First-principles data

DFT (r2SCAN) gives an O atom (bonded to 4 Zn; to 3 Zn without the defect; 3.65 Å from the defect) at interstitial H (charge +1; as a hydroxyl; nearest metals Zn at 2.3 Å, Zn at 2.5 Å, In at 2.8 Å, In at 2.8 Å and In at 3.0 Å) in amorphous indium-zinc oxide (1:3 In:Zn) (remark: such values missed their lab check; a learned potential made the glass; includes a lasting rearrangement of the glass) a ¹⁷O quadrupolar coupling constant C_Q of 2.32 MHz and a η_Q of 0.27.